{"compound": "orthorhombic PtLa2N2", "space_group": "Fmmm, orthorhombic", "method": "SevenNet-l3i5 (machine-learned potential)", "Hill-averaged shear modulus GH [GPa]": 37.18, "Young's modulus (Voigt–Reuss–Hill average) [GPa]": 100.3, "elastic stiffness c11 [GPa]": 161.8, "elastic stiffness c12 [GPa]": 87.86, "elastic stiffness c13 [GPa]": 62.13, "elastic stiffness c33 [GPa]": 260.3}
{"compound": "orthorhombic PdMo2Hf3", "space_group": "Cmmm, orthorhombic", "system": "(010) slab, thickness t = 6.9 Å", "method": "r2SCAN meta-GGA", "mean nearest-neighbour distance [angstrom]": 2.802, "film thickness (nucleus to nucleus) [angstrom]": 4.571, "shortest interatomic distance d_min [angstrom]": 2.785}